Ti7O10 (titanium oxide) [#8] by r2SCAN+U → largest local moment 0.75 μ_B, μ0M 0.04 T, magnitude of the spin polarisation of the Fermi-level density of states 57 %
RbCl [Pm-3m] by evGW0 from r2SCAN → minimum vertical QP gap in eigenvalue-only self-consistent GW with fixed W (evGW0) 8.75 eV; vs experiment: RbCl (Fm-3m): band gap 8.29 eV